DFT results

At the HSE06 level, the (110) surface of TaMo3 (Fm-3m) (8.9 Å film) (remark: doubtful: it includes the strain energy of another functional's geometry) shows a surface energy of 3.18 J/m2.